According to DFT-r2SCAN, tetragonal Ta3FeRu2 (space group P4/mmm) has a mean Bader basin volume (Ta) of 14.0 Å³, a mean Bader basin volume (Fe) of 13.6 Å³ and a mean Bader basin volume (Ru) of 18.2 Å³.